DFT results

1. single Si adatom on the Mo(211) surface: transition-state theory on r²SCAN+rVV10 (remark: this method missed its lab check on barriers; the slab's magnetism may be an artefact; the prefactor is assumed, and may be tenfold off) exchange frequency per pathway with a surface atom at 25 °C 5.8e-18 s⁻¹, exchange frequency per pathway with a surface atom at 100 °C 5.9e-12 s⁻¹, exchange frequency per pathway with a surface atom at 250 °C 4.2e-05 s⁻¹, exchange frequency per pathway with a surface atom at 400 °C 0.26 s⁻¹
2. single Ag adatom on the Rh(110) surface: transition-state theory on PBEsol (remark: the same calculation in r2SCAN+rVV10 missed its lab check on barriers; the prefactor is assumed, and may be tenfold off) exchange frequency per pathway with a surface atom at 25 °C 1.6e-07 s⁻¹, exchange frequency per pathway with a surface atom at 100 °C 0.0011 s⁻¹, exchange frequency per pathway with a surface atom at 250 °C 26 s⁻¹, exchange frequency per pathway with a surface atom at 400 °C 6800 s⁻¹
3. single Co adatom on Al(111) with 0.25 ML Ru substituted into the top layer: transition-state theory on r²SCAN+rVV10 (remark: not checked against measurements; a lower site may have been missed; the adatom is metastable, as it's lower once it enters or rearranges the surface; functionals disagree on its spin; the added element's arrangement is assumed; the prefactor is assumed, and may be tenfold off) exchange frequency per pathway with a surface atom at 25 °C 2.4e+11 s⁻¹
4. single W atom adsorbed on the Ti(0001) surface at a biaxial tensile strain of 1.5%: transition-state theory on PBEsol (remark: not checked against measurements; functionals disagree on its spin; the prefactor is assumed, and may be tenfold off) exchange frequency per pathway with a surface atom at 25 °C 4.5e+06 s⁻¹, exchange frequency per pathway with a surface atom at 100 °C 9.7e+07 s⁻¹, exchange frequency per pathway with a surface atom at 250 °C 3.5e+09 s⁻¹, exchange frequency per pathway with a surface atom at 400 °C 2.7e+10 s⁻¹
5. single Ni adatom on Cu(100) with both in-plane lattice constants reduced by 1.5%: transition-state theory on PBEsol with r²SCAN+rVV10's prefactor (remark: not checked against measurements; the prefactor is assumed, and may be tenfold off) exchange frequency per pathway with a surface atom at 25 °C 0.00014 s⁻¹, exchange frequency per pathway with a surface atom at 100 °C 0.28 s⁻¹, exchange frequency per pathway with a surface atom at 250 °C 1600 s⁻¹, exchange frequency per pathway with a surface atom at 400 °C 190000 s⁻¹